Q: What does SCAN give for YSeH [P-6m2]?
A: The E_form is -1.66 eV/atom.

Task: estimate the PET-OMat-S+D3(BJ) (machine-learned potential) result for Rb2AuCuTe2 [C2/m].
Answer: E_form -0.54 eV/atom